DFT results

Crystal	Space group	System	Functional	Remark	Result
FeNiB	#46	neutral Ni-on-Fe antisite (NiFe), supercell of 24 atoms	PBEsol	-	DOS near E_F (about ±0.4 eV) 0.775 states/eV per atom; DOS spin polarization near E_F -35.43 %; total spin moment m_s of the cell 14.7 Bohr magnetons; maximum spin magnetic moment on a single atom 1.841 Bohr magnetons
V2RuCoSi2	#31	(100) face, 3.7 Å thick film	r2SCAN	doubtful: it includes the strain energy of another functional's geometry	γ_surf 2.52 J m-2